## wurtzite GaN doped with 50% Sc on the cation sites, with the dopants aligned in continuous columns along the c axis, stress-free, Ga24Sc24N48 cell
r2SCAN+rVV10 results
remark: not checked against measurements
electromechanical coupling factor kt²: 19.7 %

## the reaction CH3CHCH2* → CH3CHCH* + H* on N/Ti-terminated TiN(100)
rev-vdW-DF2 results
C-H separation at the saddle point for the dissociating bond: 1.54 Å
TS imaginary mode frequency with a frozen slab (absolute value): 1000 cm^-1
q_ads(TS), net Bader charge: -0.16 e
ΔE_ZPE‡ for the forward reaction: -0.15 eV

## bare C54-TiSi2(001), surface Ti atom (bonded to 8 Si, and to F of the adsorbate; level with the adsorbate-free surface's top heavy atom) beside intact adsorbed HF, coverage 0.64 per nm²
PBEsol ΔSCF on r2SCAN+rVV10 geometries results
remark: its lab check passed, but had no case like this; the thin slab distorts; the surface is metastable, as it has a lower form
Ti 2p3/2 BE shift from the substrate signal: 0.60 eV

## gaseous [Ba(NEt2)2]2
PBE0-D3(BJ) results
dipole moment: 0.00 D
orbital energy of the HOMO: -4.57 eV
calculated HOMO–LUMO gap: 3.80 eV
ZPE: 1432.4 kJ/mol
entropy at 298 K and standard pressure: 878 J/(mol K)
ω of the strongest IR band (harmonic): 2919 cm^-1

## two-atom system of uncharged Fe and Xe in free space, lowest electronic state found, relative to the separate atoms
scalar-relativistic CCSD(T) results
remark: not checked against measurements; less sure, as one determinant describes the pair poorly
interatomic potential energy U(r) at r = 1.2 Å: 72.29 eV
interatomic potential energy U(r) at r = 2.4 Å: 1.368 eV

## CaTiO3-based perovskite alloy with 1 Ga on the Ti sublattice and 1 F on the O sublattice per 8 formula units, lowest arrangement found, stress-free, space group P1, pseudocubic axes a ≤ b ≤ c, single domain at 0 K and fixed strain
r2SCAN+rVV10 with PBEsol's Born charges and ε∞ results
remark: this method missed its lab check; functionals disagree on how polar it is; the cell is polar, so this may be a frozen ferroelectric's response; r2SCAN+rVV10 overestimates undoped CaTiO3's permittivity
mean static dielectric constant ε0: 176
static relative permittivity along the a axis: 114
εb(0): 180
static permittivity εc: 234

## I in place of one Cu atom 3.7 Å below the Cu(110) surface
r2SCAN+rVV10 on rescaled rev-vdW-DF2 geometries results
remark: the same calculation in rev-vdW-DF2 missed its lab check on pure metals
substitutional formation energy E_f (μ_I from gaseous HI minus 1/2 H2, μ_Cu from bulk solid Cu): 2.84 eV

## gas-phase reaction HfCp(OiPr)3 → HfCpH(OiPr)2 + Me2CO
ωB97M-V//PBE0-D3(BJ) results
remark: not checked against measurements; the saddle lies below the separated products
ΔH^‡(298 K), single step: 189.8 kJ/mol
Gibbs free energy of activation at 298 K and 1 bar (one step): 189 kJ/mol
Gibbs free energy of activation at 500 K and 1 bar (one step): 188 kJ/mol
Gibbs free energy of activation at 700 K and 1 bar (one step): 187 kJ/mol

## vacancy-compensated La-doped Pca2₁ Hf0.75Zr0.25O2, La on 12.5% of cation sites and vacancies on 3.12% of O sites, stress-free, one quasi-random Hf21Zr7La4O62 cell, single domain, axis 1 the long one and 3 along the polarization as counted from fluorite
DFT-LDA results
remark: not checked against measurements; uncertain, as one strain is very soft; functionals disagree widely
piezoelectric strain constant d33: -0.1 pm/V

## Os in P63/mmc, freestanding [2-1-10]-oriented nanowire, 0.63 nm in diameter,, 6 atoms per repeat, 300 K, current along the wire
PBEsol on rescaled r2SCAN geometries results
remark: not checked against measurements
ballistic conductance Gb with EF shifted by -0.2 eV: 6.66 G₀
ballistic conductance Gb with EF shifted by -0.1 eV: 6.01 G₀
ballistic conductance Gb with EF shifted by +0.1 eV: 5.81 G₀
ballistic conductance Gb with EF shifted by +0.2 eV: 5.26 G₀

## gaseous Rh(CNMe), name: (methyl isocyanide)rhodium
ωB97M-V//ωB97X-D3(BJ) results
ground-state 2S + 1 value: 2

## 2×1-reconstructed Ge(001), otherwise H-terminated, reaction GeH3* + H* → GeH2* + H2(g) (elimination from an adsorbed fragment; the group's H leaves with the other site's H) at the two atoms of one dimer (Ge-GeH3 and Ge-H), 2.56 nm² cell
HSE06-D3(BJ)//r2SCAN+rVV10 results
remark: not checked against measurements
energy change of reaction to the separated products at the most favorable site identified: 1.17 eV

## Hg2Sr in Imma, r2SCAN structure, axes a < b < c
hybrid DFT (HSE06) results
vF (Fermi-surface average): 7.56 ×10⁵ m/s

## amorphous phase of In-Ga-Zn-O with 2:1:2 cation stoichiometry, In atom (neighbours O at 2.04, 2.07, 2.09, 2.13 and 2.39 Å; nearest metal Zn at 3.04 Å; 4.72 Å from the defect) at an O vacancy (charge +1; the missing O was bonded to 1 In and 2 Ga; nearest metals Ga at 1.6 Å, Ga at 2.0 Å, In at 2.5 Å, Zn at 3.4 Å and Zn at 3.5 Å)
HSE06 on r2SCAN geometries results
remark: not checked against measurements; a learned potential made the glass; the structure isn't a minimum in HSE06; it may ionize in a larger cell; this method's Ga and In couplings were 30 to 70% too small in two measured radicals; the isotropic part lacks core polarization; this form is never the stable one in HSE06
¹¹⁵In isotropic hyperfine coupling constant: 36.5 MHz
smallest-magnitude principal value of the ¹¹⁵In hyperfine tensor: 35.5 MHz
second-strongest principal hyperfine coupling to the indium-115 nucleus: 35.8 MHz
largest-magnitude principal value of the ¹¹⁵In hyperfine tensor: 38.2 MHz

## Ta in Im-3m, exchange of a solute Zn atom with a neighboring Ta vacancy, 2.86 Å jump with fractional vector 0.5, 0.5, 0.5
RPBE results
remark: not checked against measurements
saddle-point energy relative to the initial state: 0.51 eV

## two-atom system of uncharged Na and K in free space, lowest electronic state found, spin-unrestricted
scalar-relativistic r2SCAN results
expectation value of the total spin-squared operator S² at r = 0.9 Å: 0.00
expectation value of the total spin-squared operator S² at r = 1 Å: 0.00
expectation value of the total spin-squared operator S² at r = 1.1 Å: 0.00
expectation value of the total spin-squared operator S² at r = 1.2 Å: 0.00
expectation value of the total spin-squared operator S² at r = 1.3 Å: 0.00
expectation value of the total spin-squared operator S² at r = 1.4 Å: 0.00

## a-In-Ga-O (cation ratio In:Ga = 1:1), Ga atom (bonded to 5 O; 3.45 Å from the defect) at interstitial H (charge -1; as H on metal; nearest metals Ga at 1.7 Å, In at 2.0 Å, Ga at 2.7 Å, In at 3.3 Å and In at 3.3 Å)
DFT (r2SCAN) results
remark: not checked against measurements; a learned potential made the glass; usually not the lowest form at this charge; without the cell's charged background, about 0.2 eV higher per unit of positive charge; with the core hole its sign may differ
initial-state gallium 1s core-electron binding energy minus its mean value in the film without defects: 0.05 eV
initial-state contribution to the Ga 1s binding energy shift, referenced to the same atom with no defect present: -0.04 eV

## amorphous phase of In-Ga-Zn-O with 1:2:1 cation stoichiometry, O atom (bonded to 1 In, 1 Ga and 1 Zn; 3.16 Å from the defect) at interstitial H (charge -1; as a hydroxyl; nearest metals Ga at 2.5 Å, Ga at 2.6 Å, Zn at 2.6 Å, In at 2.8 Å and Ga at 2.8 Å)
HSE06 on r2SCAN geometries results
remark: such values missed their lab check; a learned potential made the glass; it may ionize in a larger cell; metals trap two of the electrons, and in HSE06 such forms are almost never as stable as charge +1; the sign means little, as η is near 1
nuclear quadrupole coupling constant C_Q of ¹⁷O: 4.35 MHz

## surface reaction CH3C(O)O(ads) + O(ads) → CH2C(O)O(ads) + OH(ads) on Ru(10-15)
rev-vdW-DF2 results
remark: this method missed its lab check; the barrier may be too low, as DFT didn't follow the whole path
activation energy relative to the separately adsorbed reactants: 1.84 eV

## pristine Co(0001), ordered monolayer of the phosphonic acid C12H27O3P (R-PO(OH)2 → RPO3* + H2, R = dodecyl), 4.76 molecules per nm², 1 per cell
rev-vdW-DF2 results
total number of gauche linkages in the tails: 0 per cell
mean number of adsorbate–substrate bonds: 6 per molecule
mean bonding distance between oxygen in the molecule and cobalt in the surface: 2.10 Å

## gas-phase dissociation GaF3(C2H4)⁺ (in loosely held pieces) → GaF3⁺ + C2H4
ωB97M-V//ωB97X-D3(BJ) results
remark: not checked against measurements
dissociation energy (T = 0 K): 4.07 eV

## pristine Ir(111), C atom (bonded to 2 H, O and C; one of 4 alike) of intact adsorbed Si(OEt)4, coverage 0.98 per nm²
r2SCAN+rVV10 results
shortest C–H bond length: 1.09 Å
largest bond length d(C–H): 1.10 Å
d(C–O): 1.46 Å
carbon–carbon bond length: 1.51 Å
height z (z = 0 at the top heavy atom of the adsorbate-free surface): 3.1 Å

## SiHF2 adsorbed on Ni/Si-terminated NiSi(010) (axes b < a < c)
r2SCAN+rVV10//rev-vdW-DF2 results
remark: the same calculation in rev-vdW-DF2 missed its lab check
E_form (ref. HF(g), SiH4(g), H2(g)): -3.64 eV

## gaseous FeH(CO)2, name: dicarbonylhydridoiron
ωB97X-D3(BJ) results
remark: a ground state's spin is unsure
ZPE: 0.526 eV
lowest harmonic vibrational wavenumber: 64 cm^-1
maximum harmonic vibrational wavenumber: 2200 cm^-1